compound & space group & theory & B0 [GPa] & lab value \\
\hline
monoclinic PdFe & P2/m & r²SCAN & 175 & - \\
orthorhombic Pd6SiSb & Pmc2_1 & r²SCAN & 141 & - \\
Ni6B5 & C2/c & r²SCAN & 269 & - \\
orthorhombic Re5WHf2Y & Cmcm & r²SCAN & 245 & - \\
Ca5Y4Ge10 & Pm & r²SCAN & 62 & - \\
In17CmAs6Se36 & P1 & r2SCAN+rVV10 & 26 & - \\
orthorhombic Ti5B6 & Cmmm & GGA-PBEsol & 230 & - \\
triclinic MnKSiO2F4 & P-1 & r2SCAN+U & 28 & - \\
half-Heusler ScPdSb & F-43m & r²SCAN & 109 & - \\
eta-AuSn4 & Ccce & r²SCAN & 61 & - \\
trigonal PbSi23 & P3m1 & r²SCAN & 92 & - \\
orthorhombic HfGe2 & Cmcm & r²SCAN & 121 & - \\
orthorhombic PbCu24Ge7 & Imm2 & r²SCAN & 137 & - \\
orthorhombic VCaO3 & Pnma & r2SCAN+U & 185 & - \\
rhombohedral AlBe2NaO4 & R-3m & r²SCAN & 178 & - \\
orthorhombic VCu2BaO5 & P2_12_12_1 & r²SCAN & 71 & - \\
tetragonal V2O5 & I4/m & r²SCAN & 34 & V2O5 (Pmmn): bulk modulus = 50 GPa \\
T2-Al2MgC2 & - & r²SCAN & 143 & - \\
trigonal Y2NaS3 & P-3m1 & r²SCAN & 60 & - \\
hexagonal HgCaC4 & P6/mmm & r2SCAN+rVV10 & 109 & - \\
Ti23Te10 & C2/m & GGA-PBEsol & 87 & - \\
triclinic La4K4Cs8H3F21 & P-1 & r²SCAN & 27 & - \\
GdSb17As6S36 & P1 & r2SCAN+rVV10 & 23 & - \\
tetragonal ordered TiRu2Sn0.5Ge0.5 & P4/mmm & r²SCAN & 236 & - \\
rhombohedral AlGeTe & R-3m & r2SCAN+rVV10 & 31 & - \\
orthorhombic Ta3Zn2O5N3 & Cmc2_1 & GGA-PBEsol & 153 & - \\
monoclinic Al3FeMnCrSi3 & C2/m & r²SCAN & 181 & - \\
RbBaHf6N9 & P312 & r²SCAN & 146 & - \\
MgHg4TeSe4 & I-4 & r2SCAN+rVV10 & 50 & - \\
tetragonal Ti36AlN40 & P4 & r²SCAN & 277 & - \\
KAlTi2N4 & R-3m & r2SCAN+rVV10 & 185 & - \\
NbPd3Te & Amm2 & r²SCAN & 49 & - \\